With derived from HSE06, and from the study of self-trapping (r2SCAN, with the carrier's self-interaction removed), with any spin-orbit correction, we obtain for CsYCdSe3 (Cmcm) a theoretical energy gap, corrected for any spin-orbit coupling, minus the depth of the self-trapped hole (STH) state measured from the VBM of 1.80 eV.